1. BiHg2BeF7 (P1): r2SCAN calculated direct band gap 3.04 eV, calculated E_gap with SO coupling 2.79 eV
2. ThAu2Si2 (I4/mmm): anisotropic Eliashberg theory in PBEsol superconducting critical temperature Tc (anisotropic Migdal–Eliashberg) 0.3 K